Computed values

Compound & Symmetry & Theory & m$_h$* (harmonic average over directions) [m_0] \\
\hline
Ga$_7$P$_5$As$_2$ & No. 119 & r²SCAN & 0.202 \\
α-cristobalite GeO$_2$ & - & vdW-DF-cx & 2.721 \\